Computed values

## Nb3Cu2N (P4132)
r²SCAN results
elastic constant C11: 336 GPa
elastic constant C12: 155 GPa
elastic constant C44: 115 GPa

## monoclinic CsPbPdCl6 (#5)
r2SCAN+rVV10 results
electron DOS effective mass: 9.0 mₑ
effective density of states in the conduction band at 300 K: 6.8e+20 cm^-3
gap to the next-higher conduction band in the same spin channel: 0.27 eV
separation between the spin-up and spin-down conduction band minima: 0.03 eV
hole effective mass m_p*: 23 mₑ
DOS effective mass m*_DOS (holes): 11 mₑ

## YCu2Ga (P63/mmc)
r²SCAN results
colour parameter L*: 74
CIELAB a*: -7
color parameter b*: 6
chroma (C*_ab): 9

## monoclinic Ca2HfTiO6 (#14)
r2SCAN shifted to the HSE06 gap results
refractive index (589 nm, nearly ⊥ ab plane): 2.13
589 nm refractive index along an indicatrix axis inclined at 8° to a: 2.13
refractive index along the b axis at 589 nm: 2.14

## tetragonal VIr2Pt (#123)
r²SCAN results
ε′(633 nm): 8.3
imaginary part of the dielectric constant at a wavelength of 633 nm: 53

## monoclinic ZrPdAu4 (#12)
r²SCAN results
λ_dip (reflectance): 520 nm
R at the reflectance dip: 48 %

## LiCu2BP2O8(OH)2 (C2/c)
r²SCAN results
effective mass of holes at an angle of 5° to [10−1]: 3.7 mₑ
effective hole mass along a direction tilted 27° from the normal to the a–b plane: 7.0 mₑ
m_h* (∥ b): 8.2 mₑ

## trigonal Y4In2CN (#164)
r²SCAN results
nearest-neighbour Y–N distance: 2.46 Å
nearest-neighbour Y–C distance: 2.47 Å
nearest-neighbour Y–In distance: 3.32 Å